| Formula | Space group | Functional | Remark | Bulk modulus [GPa] | experiment |
|---|---|---|---|---|---|
| Ir<sub>4</sub>ZnAlB<sub>4</sub> | C2/m, No. 12 | PBEsol | - | 257 | - |
| SnSi3Ge4 | P-43m | PET-OMAD-S (machine-learned potential) | - | 67 | - |
| c-silicon | - | PBEsol | - | 94 | bulk modulus 97.8 GPa |
| Ag2InSn | P21/m | PET-OMat-S (machine-learned potential) | doubtful: it relaxed to a cell whose proportions differ from the given one's by over 8% | 55 | - |